Calculated properties

r²SCAN run on a-InGaZnO4 (cooling rate 270 K/ps), O atom (bonded to 4 Zn; to 1 In and 3 Zn without the defect; 2.07 Å from the defect) at an O vacancy (charge +2; the missing O was bonded to 1 In and 2 Zn; nearest metals Zn at 1.9 Å, Zn at 2.3 Å, In at 2.4 Å, Zn at 3.3 Å and In at 3.3 Å) (remark: not checked against measurements; a learned potential made the glass; without the cell's charged background, about 0.2 eV higher per unit of positive charge; with the core hole its sign may differ) finished: initial-state oxygen 1s core-electron binding energy minus its mean value in the film without defects = 0.13 eV, O 1s binding energy shift in the initial-state approximation, relative to the same atom without the defect = 0.39 eV
r2SCAN+rVV10 run on yttrium-doped Al0.83Sc0.17N, hexagonal BN-like polymorph with planarity enforced, 8.33% cation-site doping, stress-free, one quasi-random Al36Sc8Y4N48 cell (remark: not checked against measurements) finished: ΔE vs. wurtzite (B4) = 152.8 meV per formula unit
r²SCAN run on a Ge dangling bond (backed by two Si and one Ge) near the interface of SiO2 on relaxed Si0.75Ge0.25(001), 0.9 Å into the Si0.75Ge0.25 from interface 1, total charge +1, reaction: Ge-H + H on an anion → bare Ge + H2 (remark: one path at one site in one model; the same calculation in HSE06 missed its lab check) finished: activation energy for the reverse reaction, E_a,r = 0.46 eV
r²SCAN run on B2 Ti1 [P6/mmm], neutral titanium-site vacancy, removed Ti referred to the pure element (remark: not checked against measurements) finished: defect formation energy = 5.18 eV
PBEsol on rescaled r2SCAN geometries run on Al1 Ni1 [Pm-3m], free-standing (100) slab, 1.29 nm thick,, 9 atomic layers, both faces Al-terminated, with 6.1 F atoms/nm² adsorbed in an ordered layer on the top face (remark: this method missed its lab check on elements' work functions) finished: mean work function φ (upper and lower surfaces) = 4.95 eV
ωB97M-V//ωB97X-D3(BJ) run on gas-phase dissociation GaMe2(OMe)⁻ → GaMe(OMe)⁻ + CH3 (remark: not checked against measurements; the ion is at best metastable) finished: ΔE_diss(0 K) = 1.69 eV
r2SCAN-D4//ωB97X-D3(BJ) run on reaction HfF2(OH)2(g) + e⁻ → HfF(OH)2⁺(g) + F(g) + 2e⁻ (remark: not checked against measurements) finished: 0 K thermochemical threshold energy = 13.83 eV
B2GP-PLYP-D3(BJ)//ωB97X-D3(BJ) run on dissociative electron capture by gaseous CrO2H2 to give CrO2H + H⁻ (remark: not checked against measurements; the double hybrid and the other functionals disagree; spin-contaminated) finished: 0 K thermochemical threshold energy = 3.95 eV
PW6B95-D3(BJ)//ωB97X-D3(BJ) run on intermediate of the gas-phase ligand exchange Ru(EtCp)(dmpd) + AlH3 → RuH(dmpd) + AlH2(EtCp), singlet, with both the old and the new bonds; dmpd: 2,4-dimethylpentadienyl (remark: not checked against measurements) finished: relative enthalpy ΔH at 298 K (isolated reactants taken as zero) = -52.9 kJ/mol
CCSD(T)//ωB97X-D3(BJ) run on the gas-phase dissociative ionization e⁻ + AlHI2 → AlHI + I⁺ + 2 e⁻ (remark: not checked against measurements) finished: 0 K thermochemical threshold energy = 13.70 eV
optB88-vdW//r2SCAN+rVV10 run on methylated amorphous SiO2 (a model of SiOCH), with 2.8 Si-CH3 and 1.4 OH per nm², reaction tBuCOOH → O2CtBu* + H* (by O-H scission, opening one of the surface's Si-O bonds; tBuCOOH = pivalic acid), 1.45 nm² cell (remark: r2SCAN+rVV10 missed its lab check on barriers; one patch of a glass that a learned potential made; the slab may have a lower form) finished: transition-state energy relative to the adsorbed state = 1.09 eV, E_TS relative to the separated reactants = 0.04 eV
PBE0-D3(BJ)/SMD//B3LYP-D4 with 12 explicit outer waters run on ligand-exchange equilibrium [Ru(H2O)6]³⁺ + C4H4O4²⁻ ⇄ [Ru(C4H5O4)(OH)(H2O)4]⁺ + H2O in aqueous medium, ligand, in any protonation state: succinate (remark: the same calculation in ωB97M-V/SMD missed its lab check; the method's mean absolute error on like measurements is 2.2 log units) finished: binding constant expressed as log10 K at 25 °C = 8.0
r²SCAN run on amorphous indium zinc oxide with an atomic In:Zn ratio of 1:1, Zn atom (bonded to 4 O; 3.50 Å from the defect) at an O vacancy (charge 0; the missing O was bonded to 4 In; nearest metals In at 1.9 Å, In at 2.1 Å, In at 2.2 Å, In at 2.4 Å and Zn at 3.5 Å) (remark: such values missed their lab check; a learned potential made the glass; it may ionize in a larger cell) finished: zinc-67 quadrupolar coupling C_Q = 25.0 MHz, electric field gradient asymmetry parameter = 0.32
transition-state theory on RPBE//r2SCAN+rVV10 run on clean (10-10)-oriented GaN surface, reaction GeH4(g) → GeH3* + H* (dissociative adsorption; GeH3 goes to the N atom and H to the Ga atom) at two bonded surface atoms (bare Ga and bare N), 1.32 nm² cell (remark: r2SCAN+rVV10 missed its lab check on barriers) finished: log10(rate/s⁻¹) per free site from the gas at 1 Torr, 700 °C = -0.7, log10(rate/s⁻¹) per free site from the gas at 1 Torr, 900 °C = 0.0, log10(rate/s⁻¹) per free site from the gas at 1 Torr, 1100 °C = 0.5
ωB97M-V without VV10//ωB97X-D3(BJ) run on gaseous GaF2(NH2), name: amidodifluorogallium finished: μ = 3.29 D
r²SCAN run on Ca1 Ga2 [P63/mmc], r2SCAN structure finished: product of bulk resistivity and electron mean free path for current along a, with constant mean free path = 69.6 ×10⁻¹⁶ Ω m², ρ₀λ product along c (constant mean free path approximation) = 137 ×10⁻¹⁶ Ω m², ρ×λ figure of merit (constant mean free path, from the isotropic average of the conductivity tensor) = 83.3 ×10⁻¹⁶ Ω m²
LAK on r2SCAN geometries run on amorphous InGaZnO_x (In/Ga/Zn molar ratio 2/2/1), Zn atom (bonded to 5 O; 2.55 Å from the defect) at interstitial H (charge +1; as a hydroxyl; nearest metals Ga at 2.4 Å, Zn at 2.5 Å, Ga at 2.5 Å, Ga at 2.8 Å and In at 2.9 Å) (remark: such values missed their lab check; a learned potential made the glass; includes a lasting rearrangement of the glass) finished: zinc-67 quadrupolar coupling C_Q = 15.5 MHz
r2SCAN+rVV10 on rescaled rev-vdW-DF2 geometries run on O in place of one Si atom 2.1 Å below the Ru/Si-terminated CsCl-type RuSi(110) surface, O relaxes off the site (remark: the same calculation in rev-vdW-DF2 missed its lab check on pure metals; metastable, as the impurity lies over 1 eV lower away from the site) finished: E_sub (O from H2O(g) − H2(g), Si to Si(s)) = 4.30 eV, seg. energy (ref. like site at depth 4.2 Å, negative favors this site) = 0.74 eV
transition-state theory on PBE0-D3(BJ) run on gas-phase reaction Ni(MeCp)2 + HF → Ni(MeCp)F + MeCpH (remark: not checked against measurements; the saddle lies below the separated products; the barrier from the reactants' complex may be much higher) finished: log10(k′/s⁻¹), with k′ the pseudo-first-order rate constant at 100 Pa co-reactant and 200 °C = -2.7, log10(k′/s⁻¹), with k′ the pseudo-first-order rate constant at 100 Pa co-reactant and 300 °C = -1.7, log10(k′/s⁻¹), with k′ the pseudo-first-order rate constant at 100 Pa co-reactant and 400 °C = -1.0
r²SCAN run on Nb4NiSi [P4/mcc], r2SCAN structure finished: specific Sharvin conductance, (001) plane = 0.610 ×10¹⁵ S/m², specific Sharvin conductance, (100) plane = 0.373 ×10¹⁵ S/m², specific Sharvin conductance, (110) plane = 0.381 ×10¹⁵ S/m², specific Sharvin conductance, (101) plane = 0.537 ×10¹⁵ S/m², specific Sharvin conductance, (111) plane = 0.501 ×10¹⁵ S/m²
r2SCAN+rVV10 run on HfO2, tetragonal, S.G. P42/nmc, clamped to the polar phase's (011) plane at -3% biaxial strain, in its own lowest orientation (remark: the tetragonal cell is distorted, and is tetragonal only on average) finished: average effective coordination number of Hf = 6.4, mean bond length of hafnium atoms = 2.117 angstrom, average effective coordination number of O = 3.3, mean bond length of oxygen atoms = 2.119 angstrom
r²SCAN run on Zn_In-H complex near the amorphous Al2O3/bixbyite In2O3(001) interface, 3.9 Å into the bixbyite In2O3 from interface 1 (remark: one site in one model; this method missed its lab check) finished: d(O-H), q = 0 = 0.972 angstrom, ν̃_harm(O-H), charge state 0 = 3640 cm^-1, anharmonic O–H stretching frequency, charge state 0 = 3456 cm^-1, harmonic ν̃(O–D) for defect charge 0 = 2650 cm^-1, O-D local vibrational mode (LVM) frequency with anharmonic correction, charge state 0 = 2552 cm^-1
RPBE ΔSCF on r2SCAN+rVV10 geometries run on clean C54 TiSi2(001) surface, C atom (bonded to O, and to 2 Si and Ti of the surface) of intact adsorbed CO, coverage 0.64 per nm² (remark: not checked against measurements; the thin slab distorts; the surface is metastable, as it has a lower form) finished: C 1s core-electron binding energy shift (ΔCEBE) relative to C bound to O in an isolated CO molecule once the adsorbate-free substrate's work function is added = -8.44 eV
HSE run on an O vacancy with added NH near the interface of amorphous HfO2 on amorphous In2O3, 6.5 Å into the amorphous In2O3 from interface 1 (remark: one site in one model; a metastable level; the glass itself may hold the carrier; the passivant doesn't stay bonded at the defect; this method missed its lab check) finished: E(+2/+1) − E_V, with E_V of amorphous In2O3 = 1.57 eV, E(+1/0) − E_V, with E_V of amorphous In2O3 = 1.33 eV